Calculations on Sb migration by the interstitial mechanism in TiTaN2 (I41/amd) (an ordered alloy) with r²SCAN yield a QTAIM (Bader) net atomic charge of Sb at the saddle point of -0.21 e, a magnetic moment of Sb at the transition state of 0 Bohr magnetons, a relaxation volume at the saddle point of 36.2 Å3, a shortest Sb–N separation in the transition-state geometry of 2.26 angstrom, a shortest Sb–Ti separation in the transition-state geometry of 2.33 angstrom and a shortest Sb–Ta separation in the transition-state geometry of 2.59 angstrom.